First-principles data

trigonal ZrHf<sub>2</sub>CN<sub>2</sub> (P3m1), +3% axial strain along [11-20] at fixed cross-section
functional: SevenNet-l3i5 (machine-learned potential)
lowest optical phonon at the zone centre (negative if imaginary): 75.79 cm⁻¹

tetragonal Pt<sub>6</sub>MoTi (P4/mmm)
functional: BLYP
remark: doubtful: it includes the strain energy of another functional's geometry
energy of formation: -0.38 eV per atom